Simulation summary

optB88-vdW//rev-vdW-DF2 gives the surface reaction CH₂C(C)CH_ads → CH₂CC_ads + CH_ads on Ru(0001) with an O precoverage of 3.9 × 10¹⁴ atoms/cm² (1.02 nm² cell) (remark: the same calculation in rev-vdW-DF2 missed its lab check on clean surfaces' barriers) a reaction barrier measured from the adsorbed reactant of 0.80 eV, an activation barrier for the back reaction starting from separately adsorbed products of 1.04 eV and a coverage-induced shift of the transition-state energy from its clean-surface value, both relative to the gas phase of 0.77 eV.